| crystal | space group | theory | result |
|---|---|---|---|
| Y4SnSe2S | Imma, no. 74 | r2SCAN+rVV10 | Y 4d PDOS at E_F (states/eV/Y atom) 0.50; Sn 5s PDOS at E_F (states/eV/Sn atom) 0.002; Sn 5p PDOS at E_F (states/eV/Sn atom) 0.15; Se 4p PDOS at E_F (states/eV/Se atom) 0.067; S 3p PDOS at E_F (states/eV/S atom) 0.047 |
| Ir4Zn5Ga | C2/m, no. 12 | r2SCAN meta-GGA | Ir 5d PDOS at E_F (states/eV/Ir atom) 0.31; Zn 3d PDOS at E_F (states/eV/Zn atom) 0.012; Ga 4s PDOS at E_F (states/eV/Ga atom) 0.024; Ga 4p PDOS at E_F (states/eV/Ga atom) 0.23 |
| YFe2Co | R-3m, no. 166 | r2SCAN meta-GGA | Y 4d PDOS at E_F (states/eV/Y atom) 0.40; Fe 3d PDOS at E_F (states/eV/Fe atom) 0.36; Co 3d PDOS at E_F (states/eV/Co atom) 0.29 |
| Pt4Cu15Au | P4/mmm | r2SCAN meta-GGA | Pt 5d PDOS at E_F (states/eV/Pt atom) 0.23; Cu 3d PDOS at E_F (states/eV/Cu atom) 0.14; Au 5d PDOS at E_F (states/eV/Au atom) 0.049 |
| TiAuZn | P-62m | r2SCAN meta-GGA | Ti 3d PDOS at E_F (states/eV/Ti atom) 0.70; Au 5d PDOS at E_F (states/eV/Au atom) 0.066; Zn 3d PDOS at E_F (states/eV/Zn atom) 0.005 |
| Nb4Mo3Ir | Pmmm, no. 47 | r2SCAN meta-GGA | Nb 4d PDOS at E_F (states/eV/Nb atom) 0.40; Mo 4d PDOS at E_F (states/eV/Mo atom) 0.75; Ir 5d PDOS at E_F (states/eV/Ir atom) 0.64 |
| La2TiPt4Sn3 | P-4m2 | r2SCAN meta-GGA | La 5d PDOS at E_F (states/eV/La atom) 0.84; La 4f PDOS at E_F (states/eV/La atom) 0.095; Ti 3d PDOS at E_F (states/eV/Ti atom) 1.06; Pt 5d PDOS at E_F (states/eV/Pt atom) 0.28; Sn 5s PDOS at E_F (states/eV/Sn atom) 0.032; Sn 5p PDOS at E_F (states/eV/Sn atom) 0.42 |
| Y2GeSi | Amm2, no. 38 | r2SCAN meta-GGA | Y 4d PDOS at E_F (states/eV/Y atom) 0.67; Ge 4s PDOS at E_F (states/eV/Ge atom) 0.005; Ge 4p PDOS at E_F (states/eV/Ge atom) 0.16; Si 3p PDOS at E_F (states/eV/Si atom) 0.17 |